Calculated properties

formula & system & functional & remark & result \\
\hline
β-Si3N4(0001) (6.0 NH2/nm², 6.0 NH/nm²) & Cl atom (bonded to 3 F, and to N of the surface) of intact adsorbed ClF3, surface concentration Γ = 0.67 nm⁻² & HSE06 ΔSCF on r2SCAN+rVV10 geometries & its lab check passed, but had no case like this; at best metastable, as a reacted form is lower; less sure, as electrons probably drifted into a level that the hole pulls down & E_B(Cl 2p3/2) (adsorbate-free surface E_vac = 0, calibrated to one experimental line) 207.67 eV \\
otherwise H-covered Si(001)-2×1 & reaction Si2H5* → SiH* + SiH4(g) (elimination from an adsorbed fragment; the group's SiH3 leaves with one of its own H atoms) at the two atoms of one dimer (Ge-Si2H5 and Ge-H), 2.36 nm² cell & rev-vdW-DF2//r2SCAN+rVV10 & not checked against measurements & activation energy relative to the initial point of the path 1.71 eV; reverse barrier from an intermediate 0.09 eV; energetic span δE, max(E_j − E_i) with state j after state i, desorption included 1.84 eV \\
gas-phase PH3⁺ formation via e⁻ + YCl3(PH3) → YCl3 + PH3⁺ + 2e⁻ & - & r2SCAN-D4//ωB97X-D3(BJ) & not checked against measurements & minimum energy thermochemically required for the reaction at 0 K 10.51 eV \\
CH_S in free-standing monolayer 1T-HfS2 & - & dielectric-dependent range-separated hybrid r2SCAN & - & equilibrium charge state at midgap -1 e; maximum stable charge state 1 e; minimum stable defect charge q_min -1 e \\
gaseous WHCl4⁺ & singlet, cation of: tetrachlorohydridotungsten & PBE0-D3(BJ)//ωB97X-D3(BJ) & - & triplet energy relative to the singlet (without ZPE) 0.69 eV \\
gaseous SnH & name: tin monohydride & binary-encounter-Bethe (BEB) theory on Hartree-Fock orbitals with an ωB97M-V threshold & not checked against measurements & total electron impact ionisation cross-section at 8 eV 0.211 Å²; total electron impact ionisation cross-section at 10 eV 0.902 Å²; total electron impact ionisation cross-section at 12 eV 1.86 Å²; total electron impact ionisation cross-section at 15 eV 2.96 Å²; total electron impact ionisation cross-section at 20 eV 4.36 Å²; total electron impact ionisation cross-section at 30 eV 5.61 Å² \\
Si(100)-(2×1):I with one I on each dimer atom & etch step (*Si)2(*SiI)SiI + HI(g) → (*Si)2SiI2 + *SiHI (HI breaking the Si-Si dimer bond), A = 1.18 nm² per surface cell & transition-state theory on RPBE//r2SCAN+rVV10 & r2SCAN+rVV10 missed its lab check on barriers; a lower path may exist; includes the strain of a crowded layer & log10 of the rate per vacant site in s⁻¹ for barrier crossing from the gas phase, 1 Torr and 25 °C -46.8; log10 of the rate per vacant site in s⁻¹ for barrier crossing from the gas phase, 1 Torr and 250 °C -26.0; log10 of the rate per vacant site in s⁻¹ for barrier crossing from the gas phase, 1 Torr and 600 °C -14.8 \\
NH3(a) → NH2(a) + H(a) on the Rh(111) surface with a preadsorbed chlorine density of 4.0 atoms/nm² & lateral cell area: 1.01 nm² & harmonic transition-state theory on RPBE//rev-vdW-DF2 & - & log10 k_f(200 °C) in s⁻¹ -2.6; log10 k_f(300 °C) in s⁻¹ 0.0; log10 k_f(400 °C) in s⁻¹ 1.9; log10 of the backward rate constant in site⁻¹ s⁻¹ at 300 °C and unit coverages 4.7; log10 of the reactive uptake coefficient at 300 °C, excluding site blocking by the layer -12.4 \\